## Mg$_{3}$Tl$_{2}$Cl$_{8}$ (C2/m)
r2SCAN+rVV10 results
mean Bader basin volume (Tl): 32.8 Å³
mean Bader basin volume (Mg): 5.5 Å³
mean Bader basin volume (Cl): 31.5 Å³